First-principles data

* product complex of the gas-phase ligand exchange Cu(iPr-amd) + SiH2I2 → CuI + SiH2IN(C(CH3)(NCH(CH3)2))(CH(CH3)2), singlet; iPr-amd: N,N'-diisopropylacetamidinate: ωB97X-D3(BJ) Cu-N internuclear distance for the bond broken in going from reactants to products 2.97 Å, Cu–N Mayer BO (bond cleaved in the reaction) 0.00, Si-I internuclear distance for the bond broken in going from reactants to products 4.24 Å, Si–I Mayer BO (bond cleaved in the reaction) 0.02, copper–iodine distance for the bond that the reaction forms 2.42 Å, MBO of the Cu–I bond that forms in the reaction 0.89